Computed values

Compound  System  Method  Length of the new Ru-Si bond in the product [Å]
H/Si(100)-(2×1) at one H per dimer atom  reaction Si-H* + Ru(acac)2(CO)2 → Si-Ru(acac)(CO)2* + Hacac (Ru(acac)2(CO)2 = bis(acetylacetonato)dicarbonylruthenium), supercell area of 2.36 nm²  r2SCAN+rVV10  2.37
Si-H/NH-terminated β-Si3N4(0001) (6.0 and 6.0 nm⁻², respectively)  reaction Si-H* + Ru(EtCp)2 → Si-Ru(EtCp)* + EtCpH (Ru(EtCp)2 = bis(ethylcyclopentadienyl)ruthenium), supercell area of 1.50 nm²  r2SCAN+rVV10  2.36